Calculated properties

r²SCAN-D4//ωB97X-D3(BJ) predicts that the gas-phase dissociative ionization e⁻ + Zn(SMe)2 → Zn(SMe) + SMe⁺ + 2 e⁻ (remark: not checked against measurements) has a thermochemical onset at 0 K of 12.28 eV.
B2GP-PLYP-D3(BJ)//ωB97X-D3(BJ) gives the dissociative attachment process e + CHF2CF2 → H⁻ + C2F4 in the gas phase (parent molecule: 1,1,2,2-tetrafluoroethyl radical) (remark: not checked against measurements) a thermochemical onset at 0 K of 1.62 eV.
CCSD(T)//ωB97X-D3(BJ) gives the gas-phase dissociative electron attachment e⁻ + ScCl2(NHMe) → ScCl2⁻ + NHMe (remark: not checked against measurements; spin-contaminated) a thermochemical onset at 0 K of 2.73 eV.
r²SCAN-D4//ωB97X-D3(BJ) gives the gas-phase dissociative ionization e⁻ + HfCl(OMe)3 → HfCl(OMe)2⁺ + OCH3 + 2 e⁻ (remark: not checked against measurements) a thermochemical onset at 0 K of 11.47 eV.
PBE0-D3(BJ)//ωB97X-D3(BJ) predicts that the gas-phase dissociative electron attachment e⁻ + Ru(CO)3(N2) → Ru(CO)3⁻ + N2 (remark: not checked against measurements) has a thermochemical onset at 0 K of -0.88 eV.
r²SCAN-D4//ωB97X-D3(BJ) predicts that the gas-phase dissociative electron attachment e⁻ + GaMe(PH3) → Ga(PH3)⁻ + CH3 (remark: not checked against measurements) has a thermochemical onset at 0 K of 1.75 eV.
ωB97M-V//ωB97X-D3(BJ) gives the MoF2Cl3⁺ + F + 2e⁻ channel in electron ionization of gaseous MoF3Cl3 (remark: not checked against measurements) a thermochemical onset at 0 K of 12.33 eV.
ωB97M-V//ωB97X-D3(BJ) gives the gas-phase dissociative ionization e⁻ + AlCl2(OSiMe3) → AlCl2⁺ + OSiMe3 + 2 e⁻ (remark: not checked against measurements) a thermochemical onset at 0 K of 13.48 eV.